DFT results

pristine (110) facet of Cu, ordered monolayer of the phosphonic acid C8H19O3P (R-PO(OH)2 → RPO3H* + ½ H2, R = octyl), 4.46 molecules per square nanometre, with 2 in the computational cell | rev-vdW-DF2 | gauche defect count of the molecular tails: 0 per cell | mean molecule–substrate bond count: 2.5 per molecule | mean molecule–substrate oxygen–copper bond distance: 2.02 Å
rutile titanium dioxide (P42/mnm), Mg-for-Ti substitution next to an O vacancy defect, charge -1, spin 1/2, about C1 symmetry, nucleus: Ti with 6 O at 1.92 to 2.00 Å, 3.58 Å from the atom with the most spin, mean of 2 alike | PBEsol on HSE06 geometries | spin density integrated over the atom's Voronoi cell: 0.031 electrons
one Mo atom on suspended single-layer 1H-WS2 with a vacancy cluster of one W plus its six nearest-neighbour S atoms | RPBE on r²SCAN+rVV10 geometries (remark: not checked against measurements; the empty opening is metastable; assumes that the spin changes freely; leaving the opening costs more) | penetration barrier through the sheet from the most stable site: 0.27 eV
an extra Li atom in amorphous TiSi2O6, Fermi level at mid-gap | DD-PBE0 on r²SCAN geometries (remark: not checked against measurements; a learned potential made the glass) | equilibrium charge state: 1 e
a-GaZnO (Ga:Zn = 1:1), O atom (neighbours Ga at 1.83 Å (which has 4 O), Ga at 1.83 Å (4 O), Zn at 1.95 Å (4 O)), sample 5, generated by quenching, no defect introduced | DFT-r2SCAN (remark: not checked against measurements; a learned potential made the glass) | initial-state chemical shift of the O 1s binding energy from its mean in the defect-free film: 0.07 eV
the reaction AlCl2* → AlCl* + Cl* on Al-terminated Ni2Al3(10-11) | harmonic transition-state theory on optB88-vdW//rev-vdW-DF2 (remark: the same calculation in rev-vdW-DF2 missed its lab check on barriers) | base-10 logarithm of the forward reaction rate constant in s⁻¹ at 200 °C: 10.4 | base-10 logarithm of the forward reaction rate constant in s⁻¹ at 300 °C: 10.7 | base-10 logarithm of the forward reaction rate constant in s⁻¹ at 400 °C: 11.0 | 300 °C reverse rate constant per site at unit coverages, log10(k/s⁻¹): 6.6
a-InGaZnO4 surface at a coverage of 6.9 OH/nm², band of the symmetric C-H stretch of CH3 bonded to Ga (one mode per cell) at the reacting site after the step O-GaMe2* + H2O → O-GaMe(OH)* + CH4 (earlier: GaMe3 binds at O-H and loses Me as CH4), in-plane cell area of 1.2 nm² | DFT-PBEsol (remark: not checked against measurements; one small patch, and a learned potential made the glass; the product may have lower forms; rough, from few k-points) | per-cell infrared absorption intensity summed over x and y in the surface plane: 0.1 km/mol
SiH2I2 on the Si-terminated CoSi2(111) surface bearing 1.3 N,N′-diisopropylacetamidinate ligands per nm², 1.49 nm² cell, iPr-amd: N,N'-diisopropylacetamidinate | rev-vdW-DF2 | maximum I–Si bond distance in the adsorbate: 2.48 Å | r(Si–H) within the adsorbate: 1.49 Å